Zn<sub>2</sub>Fe<sub>3</sub>VO<sub>8</sub> (space group C2/m); r2SCAN; Curie-Weiss temperature θ<sub>CW</sub>: -167 K